According to vdW-DF, a (110)-cut slab of NiAl (about 8 Å thick, with Fe for the outermost Al) has a density of states within about 0.2 eV of the Fermi energy of 0.890 states/eV per atom, a spin polarization near EF of -46.28 % and a max. atomic spin moment ms of 2.977 Bohr magnetons. At the PBE level, a (11-20)-cut slab of PdAu (about 7 Å thick ({110} on the underlying cubic axes), with Ag for the outermost Pd) (remark: doubtful) shows a density of states within about 0.2 eV of the Fermi energy of 0.388 states/eV per atom. According to PBEsol, the (100) tetragonal SrCuNiAs2 surface (I-4m2, tetragonal) (4.1 Å film) (remark: doubtful) has a density of states within about 0.2 eV of the Fermi energy of 0.324 states/eV per atom. According to PBE, the (100) surface of Si2CGe (P-4m2) (12.2 Å film) has a density of states within about 0.2 eV of the Fermi energy of 0.133 states/eV per atom. At the revPBE level, a (111)-cut slab of Al (about 12 Å thick) (remark: doubtful: the k-mesh, or the interpolation on it, may be too coarse) shows a density of states within about 0.2 eV of the Fermi energy of 0.478 states/eV per atom. At the revPBE level, the (001) MnP-type NiSi surface (Pnma, orthorhombic) (11.0 Å film) shows a density of states within about 0.2 eV of the Fermi energy of 0.378 states/eV per atom. At the LDA level, the (10-10) hexagonal SiC surface (P6_3/mmc, hexagonal) (12.4 Å film) shows a density of states within about 0.2 eV of the Fermi energy of 0.361 states/eV per atom. According to PBEsol, the (010) surface of HfTa2C3 (Immm) (6.7 Å film) (remark: doubtful) has a density of states within about 0.2 eV of the Fermi energy of 0.212 states/eV per atom. According to PBEsol, the (100) orthorhombic PtNiAl2 surface (Pmn2_1, orthorhombic) (4.1 Å film) (remark: doubtful) has a density of states within about 0.2 eV of the Fermi energy of 0.380 states/eV per atom. At the revPBE level, the (010) surface of Mn3S2Se (Immm) (4.9 Å film) shows a density of states within about 0.2 eV of the Fermi energy of 0.675 states/eV per atom, a spin polarization near EF of 0.55 % and a max. atomic spin moment ms of 3.810 Bohr magnetons. At the PBEsol level, the (100) tetragonal HfVO4 surface (P-42_1m, tetragonal) (9.3 Å film) (remark: doubtful) shows a density of states within about 0.2 eV of the Fermi energy of 0.202 states/eV per atom. At the PBE level, the (100) alpha-MoGe2 surface (9.5 Å film) shows a density of states within about 0.2 eV of the Fermi energy of 0.573 states/eV per atom. At the PBE level, the (100) monoclinic PdNi5 surface (C2/m, monoclinic) (12.4 Å film) shows a density of states within about 0.2 eV of the Fermi energy of 1.813 states/eV per atom, a spin polarization near EF of -81.45 % and a max. atomic spin moment ms of 0.769 Bohr magnetons. According to WC, the (010) orthorhombic TiSi surface (Cmmm, orthorhombic) (10.5 Å film) has a density of states within about 0.2 eV of the Fermi energy of 0.751 states/eV per atom. According to PBEsol, the (110) beta′-TiNi2Al surface (6.3 Å film) has a density of states within about 0.2 eV of the Fermi energy of 0.632 states/eV per atom. According to r2SCAN, hexagonal ReFe3 (P6_3/mmc, hexagonal) has a density of states within about 0.2 eV of the Fermi energy of 0.867 states/eV per atom.